First-principles data

DFT (r2SCAN) run on amorphous indium-gallium oxide (2:1 In:Ga), Ga atom (bonded to 5 O; 3.35 Å from the defect) at interstitial H (charge -1; as H on metal; nearest metals In at 1.8 Å, In at 2.0 Å, Ga at 2.4 Å, Ga at 3.3 Å and Ga at 3.6 Å) (remark: such values missed their lab check; a learned potential made the glass; usually not the lowest form at this charge) finished: C_Q (e²qQ/h) of ⁷¹Ga = 17.6 MHz, electric-field-gradient (EFG) asymmetry η = 0.55
PBE0-D3(BJ)/SMD//B3LYP-D4 run on Si–N bond cleavage by H3PO4 together with H3O⁺ in the silicon nitride cluster model Si(NH2)2(OH)-N(SiH3)2 in aqueous solution, extra explicit H2O: 3, etchant: 1 mol/L, preassociated, mechanism: associative, path: alternative to lowest found (remark: this method missed its lab check; ωB97M-V's Si-N barriers are far below those from measured etch rates) finished: Gibbs free energy barrier at 25 °C (largest rise from the reactants or any preceding minimum) = 40.4 kJ/mol